Crystal  Symmetry  Method  Effective mass of electrons [m_e]
ordered Rb1.5K0.5AuSb  Pm, #6  r²SCAN+rVV10  0.41
AgTeO2F  P21/m, #11  r²SCAN+rVV10  0.65
In2CdF8  C2/m, #12  r2SCAN  0.46
Rb2ScPuO6  Fm-3m  r2SCAN  8.60
BN  P63/mmc  r²SCAN+rVV10  0.50
La3Si6N11  P4bm  r2SCAN  2.60
Bi3LuO6  R-3, #148  r2SCAN  1.20
NiAlIO6  P42nm  r2SCAN  0.45
Mn2ZnTl3F9  P-3m1, #164  r²SCAN+U  0.50
TaPaTl2O8  Cmmm, #65  r2SCAN  0.42
C7H6F2  P21/c, #14  r²SCAN+rVV10  2.70
CaAsP  C2  r2SCAN  0.55
C11H8Br2  P-1  r²SCAN+rVV10  1.60
Ga2CsH3P2O10  P21/c, #14  r2SCAN  0.48
MoFrCl6  C2/c, #15  r²SCAN+U+rVV10  4.70
DyK2SbTe4  P2/m, #10  r²SCAN+rVV10  0.26
DyAg(C2O4)(SO4)·H2O  C2/m, #12  r²SCAN+rVV10  9.10
C5H9N5S  P21/c, #14  r²SCAN+rVV10  2.50
FrS2AtO8  C2/m  r2SCAN  0.92
RbInC2O6  R-3, #148  r2SCAN  0.92
Sr3B2Se6  C2/c, #15  r²SCAN+rVV10  1.80
NbIrMgO6  P42nm, #102  r2SCAN  5.70
Ba2RhNbO6  P63/mmc  r2SCAN  3.10
RhBa2TeO6  R-3m, #166  r2SCAN  2.00